DFT results

PBEsol run on CsTe2O6 (space group Fd-3m), neutral Te interstitial, 36-atom cell, from the pure elements finished: ΔEf = 2.21 eV
PET-OMat-S (machine-learned potential) run on Ni₄Cu₄Zn (001) (space group I4/mmm), 7.1 Å slab finished: E_surf = 1.90 J/m²